Computed values

We ran HSE06 with spin-orbit coupling on potassium triiodomercurate(II) in Pna2_1 and found that its proportion of conduction band edge spin polarization along one axis, HSE06 hybrid functional is 97 %, its CBM spin splitting (HSE06) is 3 meV, its HSE06+SOC band gap is 2.60 eV, its fraction of the valence-band-edge spin texture along a single axis (HSE06) is 62 %, its spin splitting at the top of the valence band with the HSE06 hybrid functional is 2 meV and its HSE06 Rashba coefficient α_R at the VBM is 0.07 eV Å.